First-principles data

amorphous HfO2 with 6.7 OH per nm², one impact of a neutral 25 eV Ar atom, incident along the normal, on a line that passes 1.81 Å from H 0.8 Å below the top and 1.95 Å from O 1.2 Å below the top, slab at 0 K, depths below the host's highest atom, negative above it | r2SCAN molecular dynamics (remark: one trajectory, not a mean; a learned potential made the glass) | distance from the projectile to its nearest atom (at 37.6 fs): 2.04 Å | distance from the projectile to its nearest atom (at 45.9 fs): 1.82 Å | distance from the projectile to its nearest atom (at 53.4 fs): 1.87 Å | distance from the projectile to its nearest atom (at 77.4 fs): 2.39 Å | distance from the projectile to its nearest atom (at 113.4 fs): 2.47 Å | distance from the projectile to its nearest atom (at 140.4 fs): 2.07 Å